Compound  Symmetry  Case  Functional  Remark  Result
Li$_3$RhO$_4$  Cmmm  (010) in-plane biaxial strain of -1%  revPBE0  -  net magnetization 0.00 μ_B/atom
Ti3C2  P-3m1  -  DFT-PBEsol  -  volume per atom 11.8 Å³ per atom
MoIn2SbO8  Cmmm  -  DFT-HSE06  not the ground state  electron effective mass 0.68 m₀
ScGe (scandium monogermanide)  P2$_1$/m  -  DFT (LDA)  -  DOS near E$_F$ (about ±0.4 eV) 0.530 states/eV per atom
BaCd$_2$AgZn  I4mm  -  AM05  -  formation energy from the elements -0.20 eV atom⁻¹
Al4N3P  P-43m  +1.5% biaxial strain in the (001) plane  PET-MAD-S 1.6 (machine-learned potential)  -  lattice thermal conductivity (κ$_{xx}$ + κ$_{yy}$ + κ$_{zz}$)/3 at 300 K 82.21 W/(m K); phonon thermal conductivity κ$_{ph}$ in the plane normal to c at 300 K 83.05 W/(m K); lattice thermal conductivity in the c direction at 300 K 80.51 W/(m K); lattice thermal conductivity (κ$_{xx}$ + κ$_{yy}$ + κ$_{zz}$)/3 at 300 K with one isotope per element 82.23 W/(m K)
BVO$_4$  I4$_1$/amd  -  DD-RSH-CAM  -  calculated minimum direct band gap 2.854 eV
LaTi$_2$CoIr  Cmcm  -  DFT-r2SCAN  -  volume per atom 18.8 Å³ per atom
ordered Rb$_{0.5}$K$_{0.5}$ZnAs  P$\bar{3}$m1  -  DFT-PBEsol  -  electron effective mass 0.04 m₀
RuPSe  P2$_1$/c  -  SCAN  -  calculated electronic band gap 0.35 eV
GdSeF  P4/nmm  on the lattice of GdSF  DFT-r2SCAN  -  calculated electronic band gap 0.92 eV
WRu  P4$_2$/mmc  -  DFT-PBEsol  -  volume per atom 14.9 Å³ per atom